Crystal & Space group & Theory & Average Li-site bond length (7 nearest neighbors) [Å] \\
\hline
HfLi$_{2}$S$_{2}$Se & C2/m & PBEsol & 2.852 \\